Calculated properties

the gas-phase dissociative electron attachment e⁻ + CrO2(OH)(OtBu) → CrO2(OtBu)⁻ + OH | ωB97M-V//ωB97X-D3(BJ) (remark: not checked against measurements; the double hybrid and the other functionals disagree) | thermochemical threshold at 0 K 0.50 eV
monoclinic HfO2 (P21/c), Lu on Hf's site next to Ti on Hf's site, charge +1, spin 1, about C1 symmetry, nucleus: O with 2 Hf at 2.00 to 2.13 Å and 1 Lu at 2.14 Å, 5.24 Å from the atom with the most spin | r²SCAN on HSE06 geometries | ¹⁷O nuclear quadrupole coupling e²Qq/h -1.36 MHz | N↑ − N↓ in the atom's Voronoi cell 0.070 electrons
Si2N2O (Cmc21), Cr on Si's site, charge -1, spin 3/2, about C1 symmetry, nucleus: N with 2 Si at 1.67 to 1.68 Å and 1 Cr at 1.91 Å, 1.91 Å from the atom with the most spin | DD-PBE0 on HSE06 geometries | a$_{iso}$(¹⁴N) -4.67 MHz | nitrogen-14 anisotropic hyperfine parameter (A∥ − a)/2 0.54 MHz | ¹⁴N NQCC -1.77 MHz | N↑ − N↓ in the atom's Voronoi cell 0.024 electrons
ZrHfO$_{4}$ (Pc), F incorporated on the O sublattice adjacent to F incorporated on the O sublattice, polar orthorhombic phase, Hf and Zr in alternate (001) planes, charge +1, spin 1/2, on the O site with 1 Hf and 2 Zr at a mean 2.11 Å and the O site with 2 Hf and 1 Zr at a mean 2.11 Å, about C1 symmetry, nucleus: F with 2 Hf at 2.14 to 2.28 Å and 1 Zr at 2.33 Å, part of the defect, 2.33 Å from the atom with the most spin | DD-PBE0 on HSE06 geometries (remark: this charge is never the stable one) | isotropic ¹⁹F hyperfine coupling constant 16.1 MHz | anisotropic hf coupling A$_{aniso}$ of ¹⁹F (A∥ = A$_{iso}$ + 2A_aniso) 3.89 MHz | N↑ − N↓ in the atom's Voronoi cell 0.011 electrons
AlH(CH$_{2}$CHCH$_{2}$)* → AlH* + CH$_{2}$CHCH$_{2}$* on Al-terminated NiAl(100) | harmonic transition-state theory on r²SCAN+rVV10//rev-vdW-DF2 (remark: the same calculation in rev-vdW-DF2 missed its lab check on barriers; no saddle, as the path falls straight to the products) | log10 of the forward rate constant in s⁻¹ at 200 °C 13.0 | log10 of the forward rate constant in s⁻¹ at 300 °C 13.1 | log10 of the forward rate constant in s⁻¹ at 400 °C 13.0 | log10 of the site-normalized backward rate constant in s⁻¹ at unit coverages, 300 °C 6.4
ZnTe, vacant Te site, M$_{tot}$ = 0 μ_B at q = +2, M$_{tot}$ = 1 μ_B at q = +1 | DFT (r2SCAN) (remark: one charge is never the lowest (negative U); this method missed its lab check) | transition level ε(+/2+) measured from the VBM 1.24 eV | transition level ε(+/2+) measured down from the CBM 0.56 eV
amorphous In-Ga-Zn-O (In:Ga:Zn = 1:3:2), Zn atom (bonded to 4 O; 3.70 Å from the defect) at interstitial H (charge -1; as H on metal; nearest metals Zn at 1.6 Å, Ga at 1.9 Å, Ga at 2.7 Å, Zn at 2.7 Å and Zn at 3.6 Å) | DFT (r2SCAN) (remark: not checked against measurements; a learned potential made the glass; usually not the lowest form at this charge; without the cell's charged background, about 0.2 eV higher per unit of positive charge; with the core hole its sign may differ) | initial-state zinc 1s core-electron binding energy minus its mean value in the film without defects -0.35 eV | initial-state contribution to the Zn 1s binding energy shift, referenced to the same atom with no defect present -0.33 eV
AlN(10-10), with one NH2 on each top Al and one H on each top N, etch step *Al + *NH + HF(g) + NH3(g) → *Al-F + *NH-H + NH3(g) (HF splitting its H-F bond over Al and NH, with NH3 as the proton's relay), 0.93 nm² cell | rev-vdW-DF2//r²SCAN+rVV10 (remark: not checked against measurements; a barrierless path may exist; a higher saddle may lie on the way; other bonds change too; the saddle covers only a later part of the step) | energy barrier measured from an intermediate state 0.50 eV | E$_{TS}$ (relative to separated reactants) -1.00 eV | max(E$_{later}$ − E$_{earlier}$) over all pairs of states on the reaction pathway, desorption included 0.89 eV
two-step Ru(C$_{6}$H$_{6}$)(1,3-CHD) → NH$_{3}$ dosing sequence for thermal atomic layer deposition of Ru on the (10$\bar{1}$1) face of Ru, doses: 10 Pa for 2 s then 100 Pa for 10 s, with 5 s purges, chd: 1,3-cyclohexadiene | a mean-field microkinetic model on optB88-vdW//rev-vdW-DF2 (worse than guessing on published processes) (remark: this model missed its lab check; the model has no sink for the precursor's carbon, so any that stays limits growth; no growth of Ru, with solid C favoured; that may be false, as this functional puts deposition too far uphill) | net number of Ru atoms deposited per unit area per cycle at 100 °C 0.00 atoms/nm² | net number of Ru atoms deposited per unit area per cycle at 200 °C 0.00 atoms/nm² | net number of Ru atoms deposited per unit area per cycle at 300 °C 0.056 atoms/nm²
amorphous InGaO_x (In/Ga = 2/1), O atom (bonded to 2 In and 1 Ga; 3.81 Å from the defect) at interstitial H (charge -1; as a hydroxyl; nearest metals In at 2.8 Å, In at 2.9 Å, Ga at 2.9 Å, In at 3.0 Å and In at 3.1 Å) | LAK on r²SCAN geometries (remark: such values missed their lab check; a learned potential made the glass; metals trap two of the electrons, and in HSE06 such forms are almost never as stable as charge +1; includes a lasting rearrangement of the glass) | NQCC C_Q for ¹⁷O 3.78 MHz
the aqueous cleavage of the Ge-O bond of Ge(OH)-OGeOH (a cluster model of GeO) by F⁻, 3 further explicit waters, etchant at 1 mol/L, associative path | ωB97M-V/SMD//B3LYP-D4 (remark: this method missed its lab check; no saddle was found, so a constrained structure stands in for it) | ΔE‡_el (separated reactants → TS1, Ge-O bond formation) -38.3 kJ mol⁻¹
HCOOH(a) → HCO(a) + OH(a) on Mo(321) precovered with 1.2 × 10¹⁴ C$_{6}$H$_{6}$/cm², surface cell area 1.67 nm² | harmonic transition-state theory on optB88-vdW//rev-vdW-DF2 (remark: the same calculation in rev-vdW-DF2 missed its lab check on clean surfaces' barriers; any barrier to entering the layer is left out) | log10(s$_{r}$) at 300 °C, with s$_{r}$ the reactive sticking coefficient without blocking by the layer 0.0
single oxygen vacancy co-decorated with H and F near the amorphous SiO$_{2}$/amorphous InGaZnO$_{4}$ heterointerface, 3.3 Å from interface 1 on the amorphous InGaZnO$_{4}$ side | HISS (remark: one site in one model; shallow levels aren't counted) | equilibrium charge state over the entire bandgap of amorphous InGaZnO$_{4}$ 2 e
α-cristobalite SiO2(101) with 4.9 single silanols per nm², reaction O-GeH3* + NH3 → O-GeH2(NH2)* + H2 (co-reactant's ligand exchange; following O-H* + Ge2H6 → O-GeH3* + GeH4; the grafted Ge is bonded to one O of the surface; GeH3 = germyl), 1.63 nm² cell | transition-state theory on HSE06-D3(BJ)//r²SCAN+rVV10 with a CCSD(T) cluster correction (remark: r2SCAN+rVV10 missed its lab check on barriers) | log10 of the pseudo-first-order rate constant (s⁻¹) for reaction of a free site with the gas at 1 Torr and 100 °C -17.6 | log10 of the pseudo-first-order rate constant (s⁻¹) for reaction of a free site with the gas at 1 Torr and 200 °C -13.8 | log10 of the pseudo-first-order rate constant (s⁻¹) for reaction of a free site with the gas at 1 Torr and 300 °C -11.3 | log10 of the pseudo-first-order rate constant (s⁻¹) for reaction of a free site with the gas at 1 Torr and 400 °C -9.6 | log10 k for the surface reaction of the adsorbed reactant (k in s⁻¹, 100 °C) -15.4 | log10 k for the surface reaction of the adsorbed reactant (k in s⁻¹, 200 °C) -10.0
gaseous AuMe(PF3), name: methyl(trifluorophosphine)gold | binary-encounter-Bethe (BEB) theory on G0W0 levels//ωB97X-D3(BJ) (remark: not checked against measurements) | electron collisional ionisation rate coefficient in a Maxwellian plasma with kT_e = 2 eV 3.5e-16 m³/s | electron collisional ionisation rate coefficient in a Maxwellian plasma with kT_e = 3 eV 2.9e-15 m³/s | electron collisional ionisation rate coefficient in a Maxwellian plasma with kT_e = 5 eV 1.9e-14 m³/s | electron collisional ionisation rate coefficient in a Maxwellian plasma with kT_e = 10 eV 9.9e-14 m³/s
diamond cubic Si (Fd-3m), S on Si's site next to interstitial N, charge 0, spin 1/2, about Cs symmetry, nucleus: Si with 4 Si at 2.35 to 2.36 Å, 3.87 Å from the atom with the most spin | r²SCAN on HSE06 geometries (remark: the cell is far too small for this state; the isotropic part lacks core polarization) | ²⁹Si Fermi contact term -21.3 MHz | anisotropic HF interaction constant b for ²⁹Si (defined by A∥ = a + 2b) -0.79 MHz
4H-SiC, vacant Si site adjacent to As incorporated on the Si sublattice, hk configuration on the Si sublattice, M = 3 μB (q = 0) and 2 μB (q = -1), metastable geometry in the -1 charge state | DFT (r2SCAN) (remark: the same atoms are lower as another defect; the spin is unsure; such values missed their lab check) | relaxation energy in charge state 0, from the equilibrium geometry of charge state -1 0.27 eV | HR factor, q = 0, starting at the q = -1 geometry 4.2 | accepting-mode phonon energy ħΩ for charge state 0, along the 0/-1 configuration coordinate 53 meV | relaxation energy in charge state -1, from the equilibrium geometry of charge state 0 0.25 eV | HR factor, q = -1, starting at the q = 0 geometry 3.9 | accepting-mode phonon energy ħΩ for charge state -1, along the 0/-1 configuration coordinate 53 meV
Zr-site-substituted SrZrO$_{3}$ in the perovskite structure (2 Hf per 8 f.u.), disorder modeled by one quasirandom supercell at zero stress | DFT (LDA) (remark: not checked against measurements) | excess energy over a mechanical mixture of 0.75 perovskite SrZrO$_{3}$ and 0.25 perovskite SrHfO$_{3}$ 0.6 meV per formula unit
amorphous InZnO_x (In/Zn = 1/3), In atom (neighbours O at 2.08, 2.09, 2.17, 2.26, 2.28 and 2.28 Å; nearest metal Zn at 3.01 Å; 2.67 Å from the defect) at interstitial H (charge +1; as a hydroxyl; nearest metals Zn at 2.4 Å, Zn at 2.5 Å, In at 2.6 Å, In at 2.7 Å and In at 2.7 Å) | DFT (r2SCAN) (remark: not checked against measurements; a learned potential made the glass; without the cell's charged background, about 0.2 eV higher per unit of positive charge; with the core hole its sign may differ) | initial-state indium 1s core-electron binding energy minus its mean value in the film without defects -0.27 eV | initial-state contribution to the In 1s binding energy shift, referenced to the same atom with no defect present 0.30 eV
near-interface V_O at the cation-terminated In$_{0.5}$Ga$_{0.5}$As(001)/Al$_{2}$O$_{3}$ interface, 0.0 Å into the amorphous Al2O3 from interface 2, the lower cation-terminated (001) face of In0.5Ga0.5As against Al2O3, total charge 0, reaction: the O vacancy + H2 → 2 H on its cations | DFT (r2SCAN) (remark: one path at one site in one model; the products have a lower arrangement; only H's modes are counted; not checked against measurements) | zero-point energy contribution to the forward reaction barrier for hydrogen (¹H) -0.123 eV | forward-barrier shift from zero-point motion with deuterium -0.087 eV | ZPE(transition state) − ZPE(final state) for hydrogen -0.082 eV | change in reverse barrier height due to zero-point energy, D case -0.058 eV | change in reaction energy due to zero-point energy, for hydrogen -0.041 eV | zero-point vibrational energy (ZPVE) correction to the energy of reaction, deuterium case -0.029 eV
bare CoSi2(111), ending in a Si-Co-Si trilayer, ordered monolayer of the phosphonic acid C6H7O3P (R-PO(OH)2 → RPO3H* + ½ H2, R = phenyl) | rev-vdW-DF2 (remark: this kind of calculation missed its lab check; at one density or more, a proton has passed between the heads, so the equation gives their average form; at one density or more, includes a rearrangement of the surface) | packing density with the lower energy per molecule (3.28 vs. 4.1) 4.10 molecules/nm²
dissociation of adsorbed AlF$_{3}$ into adsorbed AlF$_{2}$ and F on the C-covered, Al-terminated Al$_{3}$Ta(110) surface (8.6 C nm⁻²), surface cell area 1.4 nm² | harmonic transition-state theory on r²SCAN+rVV10//rev-vdW-DF2 (remark: the same calculation in rev-vdW-DF2 missed its lab check on clean surfaces' barriers; the layer has a lower arrangement that the search missed; the surface itself rearranges; counts from the reactant's rearranged layer; the top may be too high, as its layer is in a higher form than the reactant's; may include a further rebuilding of the surface; any barrier to entering the layer is left out) | log10(s$_{r}$) at 300 °C, with s$_{r}$ the reactive sticking coefficient without blocking by the layer 0.0
CH4 adsorbed on Al/Rh-terminated RhAl(110) precovered with 7.9 CH3 per nm², 1.01 nm² cell | rev-vdW-DF2 | r(C–H) within the adsorbate 1.10 Å
glassy MgSiO$_{3}$, reaction Mg-O + HCl → Mg-Cl + H-O of one molecule with one Mg-O bond, at one Mg–O bond of 1.91 Å, chosen for a low-energy transition state, attacked Mg 5-coordinate in O, leaving O bonded to 1 Si and 2 Mg at 88° and 170° to the bond, post-reaction structure | r²SCAN+rVV10 (remark: a learned potential made the glass; other bonds change too; the molecule falls apart with no barrier; the attacked bond doesn't fully break) | r(Mg_attacked–O_leaving) 2.13 Å | r(Mg_attacked–Cl_molecule) 2.45 Å | Cl–H distance (Cl from the molecule, H the transferred atom) 2.86 Å | separation between the departing oxygen and the hydrogen being transferred 0.99 Å
CH$_{2}$CH(O)CCH(a) → CHCCH(CH)O(a) + H(a) on the Ir(100) facet | harmonic transition-state theory on optB88-vdW//rev-vdW-DF2 (remark: the same calculation in rev-vdW-DF2 missed its lab check on barriers) | log10 of the forward rate constant in s⁻¹ at 200 °C 8.9 | log10 of the forward rate constant in s⁻¹ at 300 °C 9.7 | log10 of the forward rate constant in s⁻¹ at 400 °C 10.2 | log10 of the site-normalized backward rate constant in s⁻¹ at unit coverages, 300 °C 7.3
hydroxylated ($\bar{1}$11) surface of monoclinic ZrO$_{2}$ with 4.5 bridging OH groups per nm², C atom (bonded to 3 H and S) of intact adsorbed MeSH, adsorbed at a surface density of 0.75 × 10¹⁴ per cm² | r²SCAN ΔSCF on r²SCAN+rVV10 geometries (remark: its lab check passed, but had no case like this; at best metastable, as a reacted form is lower) | C 1s BE (vs. E$_{vac}$ of the adsorbate-free surface, one-point calibration to experiment) 290.54 eV
amorphous In-Ga-Zn oxide (In:Ga:Zn = 1:4:1), O atom (bonded to 2 In and 1 Ga at 1.81 to 2.23 Å), defect-free, quenched sample 3 | DFT (r2SCAN) (remark: such values missed their lab check; a learned potential made the glass) | NQCC C_Q for ¹⁷O 5.42 MHz | electric field gradient asymmetry parameter 0.53
aqueous species Ce(C$_{3}$H$_{6}$NO$_{3}$)(H$_{2}$O)$_{6}$²⁺, capped square antiprismatic, doublet, ligand bound by 1 alcohol OH, 1 amine N and 1 carboxyl O, protonated at coordinated alcohol O; ligand, in any protonation state: L-serinate | B3LYP-D4/C-PCM with no outer waters | cerium–carboxyl oxygen bond length 2.463 Å | length of the Ce–OH bond to the ligand's alcohol group 2.627 Å | r(Ce–N_amine) 2.664 Å | shortest Ce–O(aqua) bond length 2.588 Å | Ce–H2O bond length (max) 2.626 Å
6L WS$_{2}$ (AbA/BcB/AbA/BcB/AbA/BcB), site letters run upward through the stack, cations lowercase and anions uppercase | optB86b-vdW (remark: not checked against measurements; this method probably binds layers somewhat too strongly) | interlayer binding energy E$_{b}$ per interface 25.13 meV/Å²
CF$_{3}$C(O)$_{2}$CC(CF$_{3}$)O* on Rh(100) | optB88-vdW//rev-vdW-DF2 (remark: the same calculation in rev-vdW-DF2 missed its lab check) | formation energy (gas-phase reference states: H$_{2}$O, CH$_{4}$, HF, H$_{2}$) 8.91 eV
antiparallel bilayer of CdI$_{2}$-type ZnBr$_{2}$ on GaSe in AbbA BaC stacking, stacking listed bottom to top, anions in uppercase, layers strained to a common in-plane lattice constant | rev-vdW-DF2 (remark: not checked against measurements; sensitive to the choice of valence shells) | perpendicular distance between facing atomic planes of neighbouring layers 3.268 Å
aqueous Sc(OH)$_{2}$(H$_{2}$O)-OSc(OH)$_{2}$(H$_{2}$O) + H$_{2}$O$_{2}$ reaction (Sc–O cleaved, etchant O–O bond preserved, Sc$_{2}$O$_{3}$ cluster model), 3 additional explicit water molecules, 1 M etchant, pathway in which the metal first binds the incoming group | LC-ωPBE-D3(BJ)/SMD//B3LYP-D4 (remark: this method missed its lab check; the metal has fewer neighbors than in many solids, so may react far more easily than its film; the metal may hold too few waters; ωB97M-V's barriers on metals are below measured ones; forms with a further bridge, which can be much lower, were left out) | Gibbs energy of activation at 25 °C taken as the largest increase from the reactants or any preceding minimum on or off the reaction path 47.4 kJ mol⁻¹ | log10(k$_{Eyring}$/s⁻¹) per bond at 25 °C with 1 mol/L etchant 4.5